Simulation summary

Compound	Space group	Functional	Band gap's slope at 300 K (by vibrations at a fixed lattice) [meV/K]	Band gap's zero point shift (by vibrations at a fixed lattice) [meV]	Band gap's shift at 300 K (by vibrations at a fixed lattice) [meV]
BaTi4O9 (BT4)	Pmmn, orthorhombic	r2SCAN	-0.61	-617	-712